First-principles data

1. hexagonal cadmium selenide, uniaxial strain ∥ [0001]: +1%, transverse dimensions constant: PBEsol+D3(BJ) energy relative to the unstrained structure 0.775 meV atom⁻¹, tension-positive uniaxial stress 0.901 GPa